First-principles data

We ran scalar-relativistic r²SCAN on an isolated pair of neutral Be and Ge atoms (lowest electronic state found) and found that its energy of the next electron configuration found above the lowest at 0.7 Å separation is 0.89 eV, its energy of the next electron configuration found above the lowest at 0.8 Å separation is 0.73 eV, its energy of the next electron configuration found above the lowest at 0.9 Å separation is 0.56 eV, its energy of the next electron configuration found above the lowest at 1 Å separation is 0.30 eV, its energy of the next electron configuration found above the lowest at 1.1 Å separation is 0.07 eV and its energy of the next electron configuration found above the lowest at 1.2 Å separation is 0.53 eV.
When a pair of neutral Zn and Sr atoms in vacuum (lowest-lying electronic state obtained) is calculated with scalar-relativistic r²SCAN, the energy of the next electron configuration found above the lowest at 2.6 Å separation is 0.09 eV, the energy of the next electron configuration found above the lowest at 2.8 Å separation is 0.18 eV, the energy of the next electron configuration found above the lowest at 3 Å separation is 0.42 eV, the energy of the next electron configuration found above the lowest at 3.25 Å separation is 0.67 eV and the energy of the next electron configuration found above the lowest at 3.5 Å separation is 0.88 eV.
When a pair of neutral Rh and Bi atoms in vacuum (lowest-lying electronic state obtained) is calculated with scalar-relativistic r²SCAN, the energy of the next electron configuration found above the lowest at 1.2 Å separation is 0.42 eV, the energy of the next electron configuration found above the lowest at 1.3 Å separation is 0.94 eV, the energy of the next electron configuration found above the lowest at 1.4 Å separation is 0.08 eV, the energy of the next electron configuration found above the lowest at 1.5 Å separation is 0.20 eV, the energy of the next electron configuration found above the lowest at 1.6 Å separation is 0.27 eV and the energy of the next electron configuration found above the lowest at 1.8 Å separation is 0.56 eV.
We ran scalar-relativistic r²SCAN on an isolated pair of neutral Xe and Ir atoms (lowest electronic state found) and found that its energy of the next electron configuration found above the lowest at 1.2 Å separation is 0.92 eV, its energy of the next electron configuration found above the lowest at 1.6 Å separation is 0.84 eV, its energy of the next electron configuration found above the lowest at 1.8 Å separation is 0.01 eV, its energy of the next electron configuration found above the lowest at 2 Å separation is 0.45 eV, its energy of the next electron configuration found above the lowest at 2.2 Å separation is 0.59 eV and its energy of the next electron configuration found above the lowest at 2.4 Å separation is 0.24 eV.
We ran scalar-relativistic r²SCAN on a pair of neutral B and Ga atoms in vacuum (lowest-lying electronic state obtained) and found that its energy of the next electron configuration found above the lowest at 0.5 Å separation is 0.28 eV, its energy of the next electron configuration found above the lowest at 0.6 Å separation is 0.49 eV, its energy of the next electron configuration found above the lowest at 0.7 Å separation is 0.55 eV, its energy of the next electron configuration found above the lowest at 0.8 Å separation is 0.66 eV, its energy of the next electron configuration found above the lowest at 0.9 Å separation is 0.64 eV and its energy of the next electron configuration found above the lowest at 1 Å separation is 0.45 eV.
When a pair of neutral Ne and Zr atoms in vacuum (lowest-lying electronic state obtained) is calculated with scalar-relativistic r²SCAN, the energy of the next electron configuration found above the lowest at 2 Å separation is 0.09 eV, the energy of the next electron configuration found above the lowest at 2.2 Å separation is 0.23 eV, the energy of the next electron configuration found above the lowest at 2.4 Å separation is 0.21 eV, the energy of the next electron configuration found above the lowest at 2.6 Å separation is 0.16 eV and the energy of the next electron configuration found above the lowest at 2.8 Å separation is 0.11 eV.
We ran scalar-relativistic r²SCAN on an isolated pair of neutral Be and Hg atoms (lowest electronic state found) and found that its energy of the next electron configuration found above the lowest at 0.7 Å separation is 0.88 eV, its energy of the next electron configuration found above the lowest at 0.8 Å separation is 0.52 eV, its energy of the next electron configuration found above the lowest at 0.9 Å separation is 0.28 eV, its energy of the next electron configuration found above the lowest at 1 Å separation is 0.27 eV, its energy of the next electron configuration found above the lowest at 1.1 Å separation is 0.29 eV and its energy of the next electron configuration found above the lowest at 1.2 Å separation is 0.28 eV.
When an isolated pair of neutral B and Kr atoms (lowest electronic state found) is calculated with scalar-relativistic r²SCAN, the energy of the next electron configuration found above the lowest at 1 Å separation is 0.80 eV, the energy of the next electron configuration found above the lowest at 1.1 Å separation is 0.67 eV, the energy of the next electron configuration found above the lowest at 1.2 Å separation is 0.49 eV, the energy of the next electron configuration found above the lowest at 1.3 Å separation is 0.35 eV, the energy of the next electron configuration found above the lowest at 1.4 Å separation is 0.30 eV and the energy of the next electron configuration found above the lowest at 1.5 Å separation is 0.33 eV.
When a pair of neutral As and Cs atoms in vacuum (lowest-lying electronic state obtained) is calculated with scalar-relativistic r²SCAN, the energy of the next electron configuration found above the lowest at 0.3 Å separation is 0.01 eV, the energy of the next electron configuration found above the lowest at 0.35 Å separation is 0.89 eV, the energy of the next electron configuration found above the lowest at 0.4 Å separation is 0.40 eV, the energy of the next electron configuration found above the lowest at 0.45 Å separation is 0.67 eV, the energy of the next electron configuration found above the lowest at 0.5 Å separation is 0.02 eV and the energy of the next electron configuration found above the lowest at 0.6 Å separation is 0.42 eV.
We ran scalar-relativistic r²SCAN on an isolated pair of neutral As and Pb atoms (lowest electronic state found) and found that its energy of the next electron configuration found above the lowest at 2.2 Å separation is 0.22 eV.
We ran scalar-relativistic r²SCAN on a pair of neutral Sc and Nb atoms in vacuum (lowest-lying electronic state obtained) and found that its energy of the next electron configuration found above the lowest at 0.25 Å separation is 0.33 eV, its energy of the next electron configuration found above the lowest at 0.3 Å separation is 0.83 eV, its energy of the next electron configuration found above the lowest at 0.35 Å separation is 0.50 eV, its energy of the next electron configuration found above the lowest at 0.4 Å separation is 0.48 eV, its energy of the next electron configuration found above the lowest at 0.45 Å separation is 0.11 eV and its energy of the next electron configuration found above the lowest at 1.1 Å separation is 0.04 eV.
When a pair of neutral Zn and Hg atoms in vacuum (lowest-lying electronic state obtained) is calculated with scalar-relativistic r²SCAN, the energy of the next electron configuration found above the lowest at 0.35 Å separation is 0.36 eV, the energy of the next electron configuration found above the lowest at 0.4 Å separation is 0.97 eV, the energy of the next electron configuration found above the lowest at 1.1 Å separation is 0.18 eV, the energy of the next electron configuration found above the lowest at 1.2 Å separation is 0.69 eV, the energy of the next electron configuration found above the lowest at 1.3 Å separation is 0.20 eV and the energy of the next electron configuration found above the lowest at 1.4 Å separation is 0.17 eV.